First-principles data

We ran LDA on NiAs-type chromium antimonide (non-spin-polarized) (remark: doubtful) and found that its mean Fermi speed is 1.922 10⁵ m/s.

When Bi5SbSe2Te7 (space group P3m1, No. 156) (+1% equibiaxial strain in (0001)) is calculated with PET-OMat-S+D3(BJ) (machine-learned potential), the E_strained − E_unstrained is 1.028 meV per atom and the avg. in-plane stress (+ = tension) is 0.508 GPa.

We ran PBE on tetragonal tungsten trioxide (space group P4/nmm, No. 129) (+3% strain along [110], no Poisson relaxation) (remark: without LO-TO splitting) and found that its highest phonon wavenumber at q = 0 (without LO–TO splitting) is 970 cm-1.

When LuMgOsY (space group F-43m, No. 216) is calculated with PBEsol+SOC, the DOS within ~0.2 eV of E_F is 0.603 states/eV per atom and the mean Fermi speed is 4.295 10⁵ m/s.